Simulation summary

compound & symmetry & method & result \\
\hline
AsGePZn & Cc, no. 9 & DFT (r2SCAN) & formation enthalpy -0.26 eV per atom \\
AgAuCa2 & Fm-3m, no. 225 & HSE12s & DOS near E_F (about ±0.4 eV) 0.545 states/eV per atom \\